DFT results

At the r2SCAN level, Mn2GaCr3Se8 (R-3m) shows a G of 29.9 GPa, a Young's modulus E of 78.7 GPa, a Poisson's ratio σ of 0.32, a D_calc of 5.27 g/cc, a K of 71.9 GPa and an elastic anisotropy index Aᵁ of 0.46.